crystal	symmetry	system	method	remark	result
MoSi2-type CuHf$_{2}$	I4/mmm, No. 139	geometry optimized at the r²SCAN level	r2SCAN+SOC + Boltzmann transport with a constant relaxation time	the same calculation in r2SCAN missed its lab check on Hall coefficients for a constant mean free path; a component's sign depends on the scattering that is assumed	initial slope dρ_H/dB of the ordinary Hall resistivity for B ∥ a at 295 K (negative if electron-like) 2.64 ×10⁻¹⁰ m³/C; 295 K low-field ordinary Hall coefficient (B along c, electrons negative, holes positive) -0.063 ×10⁻¹⁰ m³/C; orientation-averaged normal Hall coefficient at 295 K (low field, negative for n-type conduction) 1.74 ×10⁻¹⁰ m³/C
Ir$_{5}$Sn$_{7}$	I4mm, No. 107	geometry optimized at the r²SCAN level	r2SCAN+SOC + Boltzmann transport with a constant relaxation time	the same calculation in r2SCAN missed its lab check on Hall coefficients for a constant mean free path	initial slope dρ_H/dB of the ordinary Hall resistivity for B ∥ a at 295 K (negative if electron-like) 11.3 ×10⁻¹⁰ m³/C; 295 K low-field ordinary Hall coefficient (B along c, electrons negative, holes positive) 10.4 ×10⁻¹⁰ m³/C; orientation-averaged normal Hall coefficient at 295 K (low field, negative for n-type conduction) 11.0 ×10⁻¹⁰ m³/C
L21 HfNi$_{2}$Sn	-	geometry optimized at the r²SCAN level	PBEsol + Boltzmann transport with a constant relaxation time	the same calculation in r2SCAN missed its lab check on Hall coefficients for a constant mean free path	295 K ordinary Hall coeff. (low field, − for electrons, + for holes) 1.91 ×10⁻¹⁰ m³/C
GaHf	Pbcm, No. 57	r2SCAN-relaxed structure, c < b < a	r2SCAN + Boltzmann transport with a constant mean free path	this method missed its lab check; so anisotropic that a polycrystal's value can lie far from the mean	initial slope dρ_H/dB of the ordinary Hall resistivity for B ∥ a at 295 K (negative if electron-like) -4.72 ×10⁻¹⁰ m³/C; low-field Hall coefficient R$_{0}$ for H ∥ b at T = 295 K 1.34 ×10⁻¹⁰ m³/C; 295 K low-field ordinary Hall coefficient (B along c, electrons negative, holes positive) -10.2 ×10⁻¹⁰ m³/C; orientation-averaged normal Hall coefficient at 295 K (low field, negative for n-type conduction) -4.51 ×10⁻¹⁰ m³/C
Ag$_{5}$Ba	P6/mmm, No. 191	geometry optimized at the r²SCAN level	r2SCAN+SOC + Boltzmann transport with a constant mean free path	the same calculation in r2SCAN missed its lab check; a component's sign depends on the scattering that is assumed; so anisotropic that a polycrystal's value can lie far from the mean	initial slope dρ_H/dB of the ordinary Hall resistivity for B ∥ a at 295 K (negative if electron-like) -1.67 ×10⁻¹⁰ m³/C; 295 K low-field ordinary Hall coefficient (B along c, electrons negative, holes positive) -5.96 ×10⁻¹⁰ m³/C; orientation-averaged normal Hall coefficient at 295 K (low field, negative for n-type conduction) -3.10 ×10⁻¹⁰ m³/C
Si$_{3}$Ti$_{5}$	P6$_{3}$/mcm, No. 193	geometry optimized at the r²SCAN level	PBEsol + Boltzmann transport with a constant mean free path	the same calculation in r2SCAN missed its lab check	initial slope dρ_H/dB of the ordinary Hall resistivity for B ∥ a at 295 K (negative if electron-like) 0.096 ×10⁻¹⁰ m³/C; 295 K low-field ordinary Hall coefficient (B along c, electrons negative, holes positive) 1.35 ×10⁻¹⁰ m³/C; orientation-averaged normal Hall coefficient at 295 K (low field, negative for n-type conduction) 0.515 ×10⁻¹⁰ m³/C
C$_{8}$Cs	P6/mmm, No. 191	geometry optimized at the r²SCAN level	PBEsol + Boltzmann transport with a constant mean free path	the same calculation in r2SCAN missed its lab check; so anisotropic that a polycrystal's value can lie far from the mean	initial slope dρ_H/dB of the ordinary Hall resistivity for B ∥ a at 295 K (negative if electron-like) -8.56 ×10⁻¹⁰ m³/C; 295 K low-field ordinary Hall coefficient (B along c, electrons negative, holes positive) 1.11 ×10⁻¹⁰ m³/C; orientation-averaged normal Hall coefficient at 295 K (low field, negative for n-type conduction) -5.34 ×10⁻¹⁰ m³/C
YNi4As2	P42/mnm	r2SCAN structure	LAK + Boltzmann transport with a constant relaxation time	the same calculation in r2SCAN missed its lab check on Hall coefficients for a constant mean free path; a component's sign depends on the scattering that is assumed	initial slope dρ_H/dB of the ordinary Hall resistivity for B ∥ a at 295 K (negative if electron-like) 1.58 ×10⁻¹⁰ m³/C; 295 K low-field ordinary Hall coefficient (B along c, electrons negative, holes positive) 8.19 ×10⁻¹⁰ m³/C; orientation-averaged normal Hall coefficient at 295 K (low field, negative for n-type conduction) 3.78 ×10⁻¹⁰ m³/C